* Al3Cu7 [No. 12]: rMS-RPBEl calculated bandgap 0.0 eV
* Ni2MoTi3 [No. 123], (110)-oriented surface, 4.4 Å thin film: r2SCAN+rVV10 (remark: doubtful: it includes the strain energy of another functional's geometry) surface energy per unit area 2.3 J/m^2